r2SCAN+rVV10 predicts that La2Y4Sb3N2 [I4/mmm] has an imaginary part of the dielectric constant due to interband transitions at 0.5 eV of 15, an imaginary part of the dielectric constant due to interband transitions at 0.75 eV of 22, an imaginary part of the dielectric constant due to interband transitions at 1 eV of 12, an imaginary part of the dielectric constant due to interband transitions at 1.25 eV of 6.4, an imaginary part of the dielectric constant due to interband transitions at 1.5 eV of 4.3 and an imaginary part of the dielectric constant due to interband transitions at 2 eV of 6.8. r2SCAN+rVV10 gives LaTe [P6_3/mmc] an imaginary part of the dielectric constant due to interband transitions at 0.5 eV of 30, an imaginary part of the dielectric constant due to interband transitions at 0.75 eV of 22, an imaginary part of the dielectric constant due to interband transitions at 1 eV of 15, an imaginary part of the dielectric constant due to interband transitions at 1.25 eV of 10, an imaginary part of the dielectric constant due to interband transitions at 1.5 eV of 4.0 and an imaginary part of the dielectric constant due to interband transitions at 2 eV of 2.7. r²SCAN predicts that TbIr4B4 [P4_2/n] has an imaginary part of the dielectric constant due to interband transitions at 3 eV of 14 and an imaginary part of the dielectric constant due to interband transitions at 5 eV of 10. r²SCAN gives ZrRh4Al5 [P4/mmm] an imaginary part of the dielectric constant due to interband transitions at 3 eV of 11 and an imaginary part of the dielectric constant due to interband transitions at 5 eV of 6.6. r²SCAN gives CaYPdPt [Amm2] an imaginary part of the dielectric constant due to interband transitions at 3 eV of 12 and an imaginary part of the dielectric constant due to interband transitions at 5 eV of 5.6. r²SCAN predicts that YNb2Co2 [I4/mmm] has an imaginary part of the dielectric constant due to interband transitions at 0.5 eV of 21, an imaginary part of the dielectric constant due to interband transitions at 0.75 eV of 26, an imaginary part of the dielectric constant due to interband transitions at 1 eV of 27, an imaginary part of the dielectric constant due to interband transitions at 1.25 eV of 23, an imaginary part of the dielectric constant due to interband transitions at 1.5 eV of 21 and an imaginary part of the dielectric constant due to interband transitions at 2 eV of 20. r²SCAN gives V4W5 [C2/m] an imaginary part of the dielectric constant due to interband transitions at 3 eV of 21 and an imaginary part of the dielectric constant due to interband transitions at 5 eV of 21. r²SCAN predicts that La2Rh5P2 [P4/mmm] has an imaginary part of the dielectric constant due to interband transitions at 0.5 eV of 43, an imaginary part of the dielectric constant due to interband transitions at 0.75 eV of 41, an imaginary part of the dielectric constant due to interband transitions at 1 eV of 38, an imaginary part of the dielectric constant due to interband transitions at 1.25 eV of 39, an imaginary part of the dielectric constant due to interband transitions at 1.5 eV of 34 and an imaginary part of the dielectric constant due to interband transitions at 2 eV of 19. r²SCAN gives Cu8Sb [I4/mmm] an imaginary part of the dielectric constant due to interband transitions at 0.5 eV of 84, an imaginary part of the dielectric constant due to interband transitions at 0.75 eV of 77, an imaginary part of the dielectric constant due to interband transitions at 1 eV of 34, an imaginary part of the dielectric constant due to interband transitions at 1.25 eV of 16, an imaginary part of the dielectric constant due to interband transitions at 1.5 eV of 14 and an imaginary part of the dielectric constant due to interband transitions at 2 eV of 9.3. r²SCAN gives Ti6CoSe2 [P-62m] an imaginary part of the dielectric constant due to interband transitions at 3 eV of 18 and an imaginary part of the dielectric constant due to interband transitions at 5 eV of 7.5. r²SCAN predicts that FeCo3Ga2 [P4/mmm] has an imaginary part of the dielectric constant due to interband transitions at 3 eV of 13 and an imaginary part of the dielectric constant due to interband transitions at 5 eV of 7.6. r²SCAN gives LuPdSn [P-62m] an imaginary part of the dielectric constant due to interband transitions at 3 eV of 16 and an imaginary part of the dielectric constant due to interband transitions at 5 eV of 7.5. r²SCAN predicts that MgNi8 [I4/mmm] has an imaginary part of the dielectric constant due to interband transitions at 3 eV of 10 and an imaginary part of the dielectric constant due to interband transitions at 5 eV of 6.4. r²SCAN predicts that CuCoTe4 [C2/m] has an imaginary part of the dielectric constant due to interband transitions at 0.5 eV of 34, an imaginary part of the dielectric constant due to interband transitions at 0.75 eV of 40, an imaginary part of the dielectric constant due to interband transitions at 1 eV of 45, an imaginary part of the dielectric constant due to interband transitions at 1.25 eV of 48, an imaginary part of the dielectric constant due to interband transitions at 1.5 eV of 32 and an imaginary part of the dielectric constant due to interband transitions at 2 eV of 22. r²SCAN gives TbCoSi3 [I4mm] an imaginary part of the dielectric constant due to interband transitions at 0.5 eV of 39, an imaginary part of the dielectric constant due to interband transitions at 0.75 eV of 33, an imaginary part of the dielectric constant due to interband transitions at 1 eV of 23, an imaginary part of the dielectric constant due to interband transitions at 1.25 eV of 26, an imaginary part of the dielectric constant due to interband transitions at 1.5 eV of 34 and an imaginary part of the dielectric constant due to interband transitions at 2 eV of 26. r²SCAN predicts that WCr2Ni9 [P4/mmm] has an imaginary part of the dielectric constant due to interband transitions at 0.5 eV of 99, an imaginary part of the dielectric constant due to interband transitions at 0.75 eV of 66, an imaginary part of the dielectric constant due to interband transitions at 1 eV of 47, an imaginary part of the dielectric constant due to interband transitions at 1.25 eV of 40, an imaginary part of the dielectric constant due to interband transitions at 1.5 eV of 38 and an imaginary part of the dielectric constant due to interband transitions at 2 eV of 38.